First-principles data

Formula & System & Theory & Remark & Electronic energy of the singlet relative to the triplet [eV] \\
\hline
gaseous PO⁻ & triplet, anion of: phosphorus monoxide & B2GP-PLYP-D3(BJ)//ωB97X-D3(BJ) & the singlet is spin-contaminated, so the true gap is probably about twice this & 0.25 \\